amorphous multicomponent oxide with In, Ga and Zn cations in a mole ratio of 1:2:1, O atom (bonded to 2 Ga and 1 Zn; 3.06 Å from the defect) at an O vacancy (charge 0; the missing O was bonded to 2 Ga and 1 Zn; nearest metals Zn at 1.6 Å, Ga at 1.7 Å, Ga at 2.3 Å, Ga at 2.8 Å and Zn at 3.7 Å)
functional: LAK on r²SCAN geometries
remark: such values missed their lab check; a learned potential made the glass
oxygen-17 quadrupolar coupling C_Q: 5.37 MHz